Formula	Symmetry	System	Functional	Remark	Nearest-neighbor Ir-P distance (charge state -1) [angstrom]	Ir displacement from the ideal lattice site, charge state -1 [angstrom]	Nearest-neighbor Ir-P distance (charge state -2) [angstrom]	Ir displacement from the ideal lattice site, charge state -2 [angstrom]
Ga3AlP4	P-43m	Ir on Al's site, an ordered alloy	r2SCAN	this charge state isn't settled	2.31	0.01	2.29	0.16